Computed values

Within HSE, InAlTe3 (Cc) is found to have a theoretical band gap of 1.6 eV.
Tl6WO12 (R-3) was studied in r²SCAN, where its volumetric mass density equals 10.26 g/cm^3, its energy above the convex hull of competing phases equals -5 meV per atom and its crystal binding energy relative to isolated atoms equals 3.95 eV per atom.
Within r²SCAN, for the best-conducting or the mean polarisation, Sc6CN2 (C2/m) (remark: above a zero of ε1 at 1.08 eV that is too damped to count) is found to have an energy of the lowest-lying plasmon mode for the most conducting or the mean polarization of 12.52 eV.
SrCoRuO5 (C2/c) was studied in r²SCAN+U, where its E_f equals -1.7 eV per atom.
Within Boltzmann equation in r²SCAN, Na2MgGeO4 (Pc) is found to have a fraction of the phonon thermal conductivity carried by interband tunneling at room temperature (r2SCAN BTE) of 5.83 %, a r2SCAN Boltzmann-transport lattice thermal conductivity anisotropy (highest/lowest direction) at room temperature of 1.45, a lattice thermal conductivity along the least conductive direction at room temperature (BTE, r2SCAN) of 6.23 W/(m·K), a mean relative spectral width of the phonon modes at room temperature from Boltzmann transport theory at the r²SCAN level of 1.85 % and an average lattice thermal conductivity at room temperature from the Boltzmann transport equation with r2SCAN of 7.45 W/(m·K).
Within Boltzmann equation in r²SCAN, K2Zn3O4 (C2/c) is found to have a fraction of the phonon thermal conductivity carried by interband tunneling at room temperature (r2SCAN BTE) of 13.58 %, a r2SCAN Boltzmann-transport lattice thermal conductivity anisotropy (highest/lowest direction) at room temperature of 1.67, a lowest directional κ_L at room temperature (r2SCAN) of 2.12 W/(m·K), a mean relative spectral width of the phonon modes at room temperature from Boltzmann transport theory at the r²SCAN level of 2.72 % and an average lattice thermal conductivity at room temperature from the Boltzmann transport equation with r2SCAN of 2.65 W/(m·K).
Within r²SCAN, with independent particles, Rh3HgPbS2 (R-3m) (gap: HSE06) is found to have a layer thickness d (OD = 3, λ = 193 nm) of 69 nm, a film refractive index at 193 nm of 1.56 and a thin-film extinction coefficient (k) at λ = 193 nm of 1.57.
Within G0W0@r²SCAN, Ti8N5 (P-4m2) is found to have a hot-electron lifetime at 2 eV (G0W0) of 4.5 fs, an inelastic mean free path (IMFP) of 2 eV electrons from G₀W₀ of 0.9 nm, an inelastic mean free path (IMFP) of 5 eV electrons from G₀W₀ of 0.3 nm, a G0W0 quasiparticle lifetime of holes 2 eV below the Fermi level of 3.9 fs and an inelastic mean free path (IMFP) of 2 eV holes from G₀W₀ of 1.1 nm.
Within r²SCAN, the LiSnI3(061) surface (Cmc21) is found to have a surface energy σ of 0.1 J m⁻².
TmPtGe2 (Immm) was studied in r²SCAN (remark: 4f moments left out), where its magnetization M equals 0.0 μB/atom.
Within r²SCAN, Mg4In2N (I41/amd) is found to have a volume per atom of 18 Å³ per atom.
HoFe2Si2 (I4/mmm) was studied in r²SCAN, where its mean imaginary relative permittivity ε″ due to interband transitions in the 800–2500 nm range equals 27.4, its volume-normalized absorption cross-section of a small spherical particle in water, averaged over λ = 700–1350 nm equals 6.7 μm² per μm³ and its volume-normalized absorption cross-section of a small spherical particle in water, averaged over λ = 400–700 nm equals 17.1 μm² per μm³.
La2BiTe (I41/amd) was studied in r²SCAN+rVV10, where its rigidity modulus equals 30 GPa and its Young's modulus equals 77 GPa.
Within r²SCAN, the Sr2TmNbO6(010) surface (Imm2) (remark: perhaps lowered by a distortion) is found to have a surface energy σ of 1.1 J m⁻².
Ni3Fe2(SeO3)6·2H2O (P-1) was studied in r²SCAN+U, where its maximum on-site magnetic moment equals 3.95 μ_B, its volume magnetization μ_0M equals 0.00 T and its min(E_non-FM) − E_FM equals -17 meV per magnetic atom.
Within r²SCAN, CoAl3O6 (R3) is found to have a volume per atom of 8 Å³ per atom.